DFT results

| crystal | symmetry | case | functional | energy of formation [eV] |
|---|---|---|---|---|
| europium(II) metaborate | P2<sub>1</sub>/c | neutral missing boron atom (V<sub>B</sub>), at the B-rich extreme | r²SCAN | 0.07 |
| lead iridium oxide Pb<sub>3</sub>Ir<sub>3</sub>O<sub>11</sub> | Pn-3 | neutral missing oxygen atom (V<sub>O</sub>), at the O-rich extreme | r²SCAN | -0.23 |
| lithium zinc nitride Li<sub>14</sub>Zn<sub>12</sub>N<sub>13</sub> | R3 | neutral missing nitrogen atom (V<sub>N</sub>), at the N-rich extreme | r²SCAN | 0.88 |
| Ba<sub>7</sub>CoV<sub>6</sub>O<sub>21</sub>Cl<sub>4</sub> | Cmcm | neutral missing oxygen atom (Va<sub>O</sub>), at the O-rich extreme | r2SCAN+U | 4.56 |